## barium niobium arsenide BaNbAs (space group P4/nmm), neutral interstitial Ba (Ba_i), 48-atom supercell, referenced to the pure elements
DFT (r2SCAN) results
energy of formation: 2.21 eV

## palladium lead fluoride PdPbF6 (space group R-3m)
hybrid DFT (HSE06) results
effective mass of electrons: 0.69 m₀

## RuIrCuAl intermetallic (space group P4mm), (1 1 0) surface, d_slab = 10.1 Å
vdW-DF-cx results
work function: 5.01 eV

## CoPt4 (space group I4/mmm), neutral Pt vacancy (next to 12 Pt), 25-atom cell, Co-rich
DFT-LDA results
remark: doubtful: it includes the strain energy of another functional's geometry
energy of formation: 1.44 eV

## indium gallium aluminum nitride In2Ga2AlN5 (space group C2), (1 0 0) surface, d_slab = 11.1 Å
MS1 results
electron affinity: 3.60 eV

## ruthenium iodide RuI3 (space group R-3), two-dimensional (2D) nanosheet, 5L
rVV10 results
work function: 5.44 eV

## AlGeLaO5 (space group C2/c), neutral Al vacancy defect (VAl), supercell of 48 atoms
DFT (PBEsol) results
net spin magnetisation per cell: 1 μB
highest spin magnetic moment among all atomic sites: 0.537 μB

## cobalt tungsten silicide Co2WSi2 (space group I4/mmm), (1 0 0) surface, d_slab = 5.3 Å
hybrid DFT (HSE06) results
theoretical bandgap energy: 0.00 eV